Calculated properties

DFT-LDA gives Zn-Hf co-doped h-BN-like AlN (8.33% Zn, 8.33% Hf of cation sites), constrained to be planar (epitaxially strained to the (0001) plane of the wurtzite phase at +2% biaxial strain, single Al40Zn4Hf4N48 SQS) (remark: not checked against measurements) a lattice constant a of 3.206 Å and a c lattice parameter of 4.370 Å.
DFT (r2SCAN) predicts that LiTaO3 [R3c] (LiNbO3-type structure, in biaxial tension in (11-20), equal strains in the plane, free along its normal) (remark: past the first instability in r2SCAN) has a through-thickness strain at 8% equibiaxial strain of -3.8 %, a through-thickness strain at 10% equibiaxial strain of -4.4 %, a through-thickness strain at 12% equibiaxial strain of -5.6 %, a through-thickness strain at 14% equibiaxial strain of -7.0 %, a through-thickness strain at 15.2% equibiaxial strain of -7.6 % and a through-thickness strain at 16% equibiaxial strain of -8.2 %.
LAK on r²SCAN geometries predicts that an O atom (bonded to 2 In, 1 Ga and 1 Zn; 3.01 Å from the defect) at an O vacancy with one H 3.1 Å away (charge -1; as H on metal; the missing O was bonded to 1 Ga and 2 Zn; the metals nearest to the vacant site are Zn at 1.6 Å, Ga at 1.6 Å, Zn at 2.2 Å, Zn at 2.6 Å and In at 3.3 Å) in amorphous In-Ga-Zn oxide (In:Ga:Zn = 2:1:1) (remark: such values missed their lab check; a learned potential made the glass; the structure isn't a minimum in HSE06; it may ionize in a larger cell; metals trap two of the electrons, and in HSE06 such forms are almost never as stable as charge +1) has a ¹⁷O NMR quadrupolar coupling parameter C_Q of 2.61 MHz.
hybrid DFT (HSE06) gives the vacancy–nitrogen complex (V_O–N_O) in cubic Y2O3 [Ia-3] (lowest-energy state along the hop path) (remark: a rival form or path lies close; not checked against measurements) a relaxation volume at charge -1, Fermi level at the top of the valence band of 5.4 Å^3 and a ΔV_rel (q = -1, E_F = E_C) of 0.8 Å^3.
harmonic transition-state theory on rev-vdW-DF2 predicts that the reaction Hf(N(CH3)2)3Cp(NH)* → Hf(N(CH3)2)3(Cp)* + NH* on Hf/N-terminated HfN(100) (remark: this method missed its lab check on barriers; a much lower path may exist) has a lg(k_fwd/s⁻¹) at 200 °C of -20.9, a lg(k_fwd/s⁻¹) at 300 °C of -15.0, a lg(k_fwd/s⁻¹) at 400 °C of -10.8 and a log10 k_b (s⁻¹ per site, unit coverages) at 300 °C of 2.2.
r²SCAN+rVV10//rev-vdW-DF2 predicts that the reaction ZrCp2Cl2* + AlI3* → ZrCp2Cl* + AlClI3* on Al-terminated D023-ZrAl3(110) (remark: the same calculation in rev-vdW-DF2 missed its lab check; a lower minimum lies just before the saddle; only an estimate, as no saddle converged; further bonds break past the saddle; the top lies below the separated reactants or products) has an E_TS − E_IS, with the reactants adsorbed separately as the initial state of 0.39 eV.
DFT (r2SCAN) predicts that Si-site Mn impurity at the 90-degree Shockley partial dislocation in cubic Si [Fd-3m] (Burgers vector 1/6⟨112⟩, line along ⟨110⟩, glide plane (111), core structure: glide set, with the single-period reconstruction, one defect per 15.4 Å of line) (remark: this method missed its lab check) has an E_b to the dislocation (E_b > 0 attractive), E_F − E_VBM = 0.08 eV of 1.33 eV and an E_b to the dislocation (E_b > 0 attractive), E_F − E_VBM = 0.59 eV of 1.45 eV.
DFT (r2SCAN) gives S on O's site next to interstitial H in monoclinic HfO2 [P21/c] (charge +3, on the O site with 3 Hf at 2.04 to 2.14 Å, atom: Hf with 6 O at 2.02 to 2.30 Å and 1 S at 2.50 Å, 2.3 Å from the defect) a net Bader charge on Hf in the ground state of 2.56 e and a Δq_Bader(Hf) relative to the pristine bulk of -0.09 e.
DFT (PBEsol) gives the band of the symmetric C-H stretch of CH2 bonded to two C (mixed with the symmetric C-H stretch of CH3 bonded to C; one mode per cell) at the reacting site before the step O-H* + O-Si(nPr)Cl2* → (O)2Si(nPr)Cl* + HCl (earlier: Si(nPr)Cl3 binds at O-H and loses Cl as HCl) on a-SiO2 (4.1 OH/nm²) (slab model with a cell area of 1.5 nm²) (remark: not checked against measurements; one small patch, and a learned potential made the glass; rough, from few k-points) an IR band intensity per simulation cell (sum over both field directions parallel to the surface) of 7.3 km/mol.
PBE0-D3(BJ) on r²SCAN+rVV10 geometries predicts that the reaction Ge-S + HBr → Ge-Br + H-S of one molecule with one Ge-S bond in vitreous GeS2 (for one 2.14 Å Ge–S bond selected for low product energy, attacked Ge coordinated by 3 S, leaving S by 2 Ge, Ge–S–Ge angle 104°) (remark: a learned potential made the glass; the molecule splits at another bond first; the attacked bond doesn't fully break) has a calculated zone-center band gap of the reacted supercell of 3.04 eV.
hybrid DFT (HSE06) predicts that barium incorporated on the indium sublattice in tetragonal AlInP2 [P-4m2] (remark: a charge may not be stable; not checked against measurements) has a (+/0) level relative to the valence band maximum of 0.58 eV, a (+/0) level's depth below the conduction band minimum of 1.69 eV, a (0/-) level relative to the valence band maximum of 0.65 eV and a (0/-) level's depth below the conduction band minimum of 1.61 eV.
r²SCAN+rVV10 on rescaled rev-vdW-DF2 geometries predicts that near-surface B out-diffusion in Ru(10-11) (from the preferred subsurface site in the top 2.15 Å to the preferred adsorption site, at 1.5 B atoms per nm²) (remark: not checked against measurements; a host atom moved far off its site) has a ZPE-uncorrected overall barrier of 0.37 eV.
r²SCAN+rVV10 predicts that the reaction O-H* + SiMe(NMe2)3 → O-SiMe(NMe2)2* + HNMe2 (first ligand exchange) on (0001) surface of α-Al2O3, hydroxylated with 15.3 bridging OH per nm² (computational cell spanning 1.37 nm^2) has a vacuum-aligned highest occupied eigenvalue of the slab in the final state without any gas-phase product of -4.90 eV, a slab LUMO energy relative to vacuum after the reaction step (any gaseous product removed) of -0.63 eV and a Δμ_⊥ per cell after the step vs. the surface before it (positive outward, any gas product removed) of 0.00 e Å.
r²SCAN ΔSCF on r²SCAN+rVV10 geometries predicts that an O atom (in C4H11O3Si; bonded to C and Si) of the adsorbed product of the step O-Si(OEt)3* + H2O → O-Si(OH)(OEt)2* + EtOH (earlier: Si(OEt)4 binds at O-H and loses OEt as EtOH) on amorphous InGaZnO4 with 6.9 OH per nm² (coverage 0.86 per nm²) (remark: not checked against measurements; one small patch, and a learned potential made the glass; the surface is metastable, as it has a lower form; the product may have lower forms) has a ΔBE(O 1s) vs. O bonded to C and Si in TEOS(g) of -1.14 eV, an initial-state part of the O 1s shift (relative to O bonded to C and Si in gaseous Si(OEt)4) of -0.36 eV and a final-state (screening) part of the O 1s shift (relative to O bonded to C and Si in gaseous Si(OEt)4) of -0.78 eV.
DFT (r2SCAN) gives an O atom (bonded to 3 In and 1 Zn at 2.07 to 2.20 Å) in non-crystalline In–Ga–Zn oxide with [In]:[Ga]:[Zn] = 2:1:2 (defect-free, melt-quenched sample 5) (remark: such values missed their lab check; a learned potential made the glass) a ¹⁷O NMR quadrupolar coupling parameter C_Q of -2.93 MHz and an EFG asymmetry parameter η of 0.38.
RPBE//rev-vdW-DF2 predicts that the reaction Co(CH2CHCH2)(CO)3(g) + 1/4 chd(g) → Co(s) + 3/4 C6H6(g) + 3 CO(g) + 5/4 H2(g) (chd: 1,3-cyclohexadiene) (remark: this method missed its lab check, putting depositions too far uphill) has an electronic energy change of the reaction, ΔE of 1.97 eV, a thermodynamic driving force as ΔG of reaction at 200 °C, each gas at 1 bar of -0.75 eV, a thermodynamic driving force as ΔG of reaction at 300 °C, each gas at 1 bar of -1.24 eV and a thermodynamic driving force as ΔG of reaction at 400 °C, each gas at 1 bar of -1.72 eV.
PW6B95-D3(BJ)//ωB97X-D3(BJ) predicts that the gas-phase oxidative addition NbCp(CO)3 + CH4 → NbH(CH3)Cp(CO)3 (remark: the same calculation in ωB97M-V missed its lab check on activation energies; part of the path wasn't followed, so the barrier may be higher) has a singlet TS enthalpy relative to isolated reactants (T = 298 K) of 64.7 kJ/mol.
HSE06 ΔSCF on r²SCAN geometries predicts that the strontium–scandium complex (Sr_Hf–Sc_Hf) in ZrHfO4 [Pc] (polar orthorhombic phase, Hf and Zr in alternate (001) planes, charge -1, atom: O with 1 O at 1.49 Å, 1 Sc at 2.12 Å, 1 Zr at 2.16 Å and 1 Sr at 2.53 Å, 2.1 Å from the defect) (remark: such values missed their lab check) has an oxygen 1s core-electron binding energy minus its value at the same site in the defect-free lattice of 3.08 eV and an O 1s core-level shift with respect to the site-averaged pristine bulk value of 2.84 eV.
r²SCAN+rVV10 gives the removal of one surface atom as TiF4(g) on fluorinated anatase TiO2(001) with 4.7 terminal F per nm², after adsorption of 6.2 HF per nm² (in-plane supercell area: 1.28 nm2) (remark: not checked against measurements; a rebuilt layer, which a real surface needn't reach; an upper bound) a ΔE_removal at the most favorable site found, with any ligands drawn from the surface of 2.98 eV.
BEEF-vdW on rev-vdW-DF2 geometries gives an ordered monolayer of the thiol C18H38S (R-SH → RS* + ½ H2, R = octadecyl) on bare CoSi2(111), ending in a Si-Co-Si trilayer (3.28 molecules per nm², 2 per cell) (remark: not checked against measurements) a per-molecule reaction energy ΔE_r (from the uncoated surface and gaseous reactant, ΔE_r < 0 favorable) of -2.35 eV and a work function of the bare surface of 5.37 eV.
transition-state theory on rev-vdW-DF2//r²SCAN+rVV10 predicts that the reaction PH3(g) → PH2* + H* (dissociative adsorption; PH2 goes to the Al atom and H to the N atom) at two bonded surface atoms (bare Al and bare N) on clean AlN(10-10) (1.23 nm² cell) (remark: r2SCAN+rVV10 missed its lab check on barriers) has a decadic logarithm of the rate of passage over the barrier (s⁻¹ per empty site) starting from gas at 1 Torr and 1100 °C of 3.6, a decadic logarithm of the rate of passage over the barrier (s⁻¹ per empty site) starting from gas at 1 Torr and 1350 °C of 3.6, a decadic logarithm of the rate of passage over the barrier (s⁻¹ per empty site) starting from gas at 1 Torr and 1600 °C of 3.6, a common logarithm of the rate coefficient in s⁻¹ for reaction from the adsorbed state at T = 1100 °C of 10.3, a common logarithm of the rate coefficient in s⁻¹ for reaction from the adsorbed state at T = 1350 °C of 10.7 and a common logarithm of the rate coefficient in s⁻¹ for reaction from the adsorbed state at T = 1600 °C of 11.1.
transition-state theory with Eckart tunneling on PBE0-D3(BJ)//ωB97X-D3(BJ) gives the vapor-phase conversion of SiBr4 and GeH3 into SiBr3 and GeH3Br by an abstraction mechanism a base-10 logarithm of the limiting high-pressure rate constant k_∞ in cm³ molecule⁻¹ s⁻¹ at 100 °C of -16.4, a base-10 logarithm of the limiting high-pressure rate constant k_∞ in cm³ molecule⁻¹ s⁻¹ at 200 °C of -15.7, a base-10 logarithm of the limiting high-pressure rate constant k_∞ in cm³ molecule⁻¹ s⁻¹ at 300 °C of -15.2 and a base-10 logarithm of the limiting high-pressure rate constant k_∞ in cm³ molecule⁻¹ s⁻¹ at 400 °C of -14.9.
r²SCAN+rVV10 predicts that InMe3 adsorbed on fluorinated MgO(111), with 13.1 bridging F per nm² (adsorbed without dissociation, 1.09/nm²) has a minimum nonbonded In(ads)···F(surf) distance of 2.77 Å.
HISS + transition-state theory with r²SCAN prefactors gives O-vacancy defect in an a-In-Zn-O film composition of In:Zn = 1:1 (atomic) (simulation cell of 162 atoms, sample ID 6) (remark: a learned potential made the glass; not checked against measurements) an E_a from an Arrhenius fit of the defect diffusivity over 100–400 °C, charge state +2 of 1.38 eV and a common logarithm of the pre-exponential diffusion constant D₀ in cm² s⁻¹, charge state +2, 100 to 400 °C of -0.8.